With MACE-MPA-0 (machine-learned potential), we obtain for LaYAl2O6 (R32, #155) (+2.4% (0001) biaxial strain) an average volume per atom of 11.2 Å^3/atom.
With PBE, we obtain for BeAl (P-6m2, #187) (at 2 GPa) an average volume per atom of 12.6 Å^3/atom.